1. TaMn2Ga (P4/mmm), +2.4% biaxial strain in the (001) plane: PBEsol+DMFT largest lasting moment of a d shell in the paramagnet 0.992 μB, largest instantaneous moment of a d shell 2.113 μB, mass enhancement of the quasiparticles 2.275
2. LuNi4Ga2Al (R-3m), +0.5% biaxial strain in the (10-10) plane: GGA-PBEsol volume 13.6 Å³ per atom
3. MgPb2ZnS4 (I-4), at 2 GPa: GGA-PBEsol (remark: doubtful) hole mass (harmonic mean over directions) 1.570 m_e
4. AgCu2BiF8 (I-4), -1.2% uniaxial strain along [110]: GGA-PBEsol volume 13.2 Å³ per atom